Simulation summary

| compound | space group | case | theory | remark | result |
|---|---|---|---|---|---|
| Ru1 Ta5 | Cmmm, #65 | (010) face, t_film = 6.8 Å | r2SCAN | - | ⟨d_NN⟩ 2.741 Å; film thickness measured between the outermost atomic centers 4.534 Å; shortest interatomic contact 2.700 Å |
| O6 Re1 U1 | P4/mmm, #123 | - | MACE-MPA-0 (machine-learned potential) | - | average volume per atom 16.1 Å^3/atom |
| Cd3 S1 Se2 | P6₃mc, #186 | (101̄0) face, t_film = 11.0 Å | PBEsol | - | CBM depth below vacuum 4.53 eV |
| ordered In₀.₂Al₀.₈As₀.₆Sb₀.₄ | Cm, #8 | (010) face, t_film = 8.4 Å | rVV10 | - | ionisation energy 5.19 eV |
| ordered InP₀.₅As₀.₅ | P3m1, #156 | neutral P vacancy, supercell of 36 atoms | HSE03 | - | maximum local spin moment 0.051 Bohr magnetons |
| As3 Pd2 Sr3 | Cmcm, #63 | (001) face, t_film = 7.9 Å | HSE06 | - | DOS within ~0.2 eV of E_F 0.418 states/eV per atom |
| Al4 Pt1 Ru1 | R3̄m, #166 | Hg incorporated on the Al sublattice (4-fold site), 1 in every 16 substituted | LDA | doubtful: it includes the strain energy of another functional's geometry | substitution energy E_sub 1.17 eV |
| Ca2 O3 V1 | C2/m, #12 | neutral Ca vacancy, supercell of 48 atoms | PBEsol | doubtful | net μ_spin per cell 0.305 Bohr magnetons; maximum local spin moment 2.020 Bohr magnetons |